barium ruthenium trioxide (BaRuO3) [P6_3mc], F substituting for O (FO), F doping level: 16.7% by PBEsol => density of states within about 0.4 eV of the Fermi level 0.531 states/eV per atom
V4GaGe [P4/mmm], Si substituting for Ge (Si_Ge), 1 of 4 replaced by N12 => density of states within about 0.4 eV of the Fermi level 0.808 states/eV per atom
Mg3Ir2PtIn3 [P-62m], neutral Mg monovacancy (VMg), 27-site supercell by OFR2 => density of states within about 0.4 eV of the Fermi level 0.454 states/eV per atom
Ti2MoBi [P4/mmm], neutral Bi monovacancy (VBi), 32-site supercell by optB86b-vdW => density of states within about 0.4 eV of the Fermi level 0.756 states/eV per atom
Mo4NiCuAl10 [Pmmm], neutral Al monovacancy (VAl) (next to 8 Al and 4 Mo), 32-site supercell by r2SCAN => density of states within about 0.4 eV of the Fermi level 0.490 states/eV per atom, spin polarisation near the Fermi level -38.44 %, net spin moment of the cell 3.599 μB, largest spin moment on one atom 0.892 μB
Nb2CuAl3 [P6_3/mmc], Pd substituting for Cu (PdCu), Pd doping level: 8.33% by r2SCAN+SOC => density of states within about 0.4 eV of the Fermi level 0.321 states/eV per atom
HfSnTe4 [P3m1], In substituting for Sn, 1 in 4 by LDA => density of states within about 0.4 eV of the Fermi level 0.418 states/eV per atom
Nb4N5 [I4/m], Na substituting for Nb (NaNb), 1 of 16 replaced by HSE06 => density of states within about 0.4 eV of the Fermi level 0.113 states/eV per atom
Ti2InS [R-3m] by r2SCAN+SOC => density of states within about 0.4 eV of the Fermi level 0.801 states/eV per atom
gamma-MoC [P-6m2], Pt substituting for Mo, 1 in 18 by r2SCAN+rVV10 => density of states within about 0.4 eV of the Fermi level 0.253 states/eV per atom
Co2HfSi2 [I4/mmm] by optPBE-vdW => density of states within about 0.4 eV of the Fermi level 0.553 states/eV per atom
L12 AuCu3 [Pm-3m], Co substituting for Cu, 1 in 24 by PBEsol => density of states within about 0.4 eV of the Fermi level 0.382 states/eV per atom, spin polarisation near the Fermi level -21.34 %, net spin moment of the cell 1.013 μB, largest spin moment on one atom 1.299 μB
Nb3S4 [P6_3/m], Re substituting for Nb (ReNb), 1 of 12 replaced by HSE06 => density of states within about 0.4 eV of the Fermi level 0.132 states/eV per atom
Ti3Ta3C4Si2 [P-3m1] by r2SCAN => density of states within about 0.4 eV of the Fermi level 0.329 states/eV per atom
Pt2Si3 [P6_3/mmc], Ge substituting for Pt (GePt), 1 of 12 replaced by PBEsol => density of states within about 0.4 eV of the Fermi level 0.284 states/eV per atom
Sr5Au2Ag [Fmmm] by HSE03 => density of states within about 0.4 eV of the Fermi level 0.566 states/eV per atom